First-principles data

amorphous Ti59Si30Nb11 oxide by r2SCAN (remark: a learned potential made the glass) -> static dielectric constant 14.883
SiC0.754 glass (2.589 g/cm3) by r2SCAN (remark: a learned potential made the glass) -> static dielectric constant 16.894
zirconium bismuth titanium oxide glass (Zr0.5Bi0.4Ti0.1O1.8) by r2SCAN+rVV10 (remark: a learned potential made the glass) -> harmonic heat capacity (500 K) 0.391 J/(g K), harmonic heat capacity (600 K) 0.402 J/(g K)
S-As-Te glass (19 at.% As and 8 at.% Te, balance S) by r2SCAN+rVV10 (remark: a learned potential made the glass; its conductivities tend to be high) -> Cahill-Pohl minimum thermal conductivity at 300 K 0.31 W/(m K), Cahill-Pohl minimum thermal conductivity at high temperature 0.31 W/(m K), longitudinal speed of sound 2.48 km/s, transverse speed of sound 1.32 km/s
SiB7.5N1.5 glass (2.677 g/cm3) by r2SCAN+rVV10 (remark: a learned potential made the glass; this method failed its lab check; its conductivities tend to be low) -> Allen-Feldman thermal conductivity (600 K) 1.85 W/(m K)
zirconium titanium tantalum oxide glass (Zr0.59Ti0.31Ta0.1O2.05) by r2SCAN+rVV10 (remark: a learned potential made the glass) -> density 5.328 g/cm³, Young's modulus 122.195 GPa, mean coordination of the cations 6.181, mean bond length 2.062 Å, formation energy -3.476 eV/atom
tantalum silicon hafnium oxide glass (Ta0.52Si0.28Hf0.2O2.26) by r2SCAN+rVV10 (remark: a learned potential made the glass) -> harmonic heat capacity (100 K) 0.139 J/(g K), harmonic heat capacity (150 K) 0.204 J/(g K), harmonic heat capacity (200 K) 0.256 J/(g K), harmonic heat capacity (250 K) 0.297 J/(g K), harmonic heat capacity (300 K) 0.328 J/(g K), harmonic heat capacity (400 K) 0.372 J/(g K)
zinc indium silicon oxide glass (Zn0.56In0.24Si0.2O1.32) by r2SCAN with HSE06's shift (remark: a learned potential made the glass) -> refractive index at 633 nm 1.913
tantalum niobium silicon oxide glass (Ta0.64Nb0.27Si0.09O2.455) by r2SCAN+rVV10 (remark: a learned potential made the glass) -> harmonic heat capacity (500 K) 0.411 J/(g K), harmonic heat capacity (600 K) 0.427 J/(g K)
amorphous Si74C20N6 at 2.515 g/cm³ by r2SCAN+rVV10 (remark: a learned potential made the glass; this method failed its lab check; its conductivities tend to be low) -> Allen-Feldman thermal conductivity (100 K) 0.397 W/(m K), Allen-Feldman thermal conductivity (150 K) 0.565 W/(m K), Allen-Feldman thermal conductivity (200 K) 0.669 W/(m K), Allen-Feldman thermal conductivity (250 K) 0.734 W/(m K), Allen-Feldman thermal conductivity (400 K) 0.824 W/(m K), Allen-Feldman thermal conductivity (500 K) 0.849 W/(m K)
Mo-N-Si-B glass (24 at.% N, 12 at.% Si and 6 at.% B, balance Mo) by r2SCAN (remark: a learned potential made the glass) -> Kubo-Greenwood resistivity at 300 K 200 μΩ cm
Nb-Ti-O glass (cation ratio Nb:Ti = 76:24) by r2SCAN+rVV10 (remark: a learned potential made the glass; this method failed its lab check; its conductivities tend to be low) -> Allen-Feldman thermal conductivity (600 K) 0.989 W/(m K)